Formula; System; Method; Remark; Core-level W 4f7/2 binding energy (from the Fermi level, calibrated to one measured line) [eV]; Core-level W 4f7/2 binding-energy shift (relative to the substrate's own line) [eV]
W(110) (clean surface); "surface W atom (bonded to 10 W, and to C of the adsorbate; level with the adsorbate-free surface's top heavy atom; one of 3 alike) beside reacted tricarbonyl(2,3-dimethylbutadiene)ruthenium (split into C8H10O2Ru (on W) and CO (on W)), adsorbed at a surface density of 0.88 × 10¹⁴ per cm²"; RPBE ΔSCF on r²SCAN+rVV10 geometries; "its lab check passed, but had no case like this; other products may be lower"; 31.10; -0.29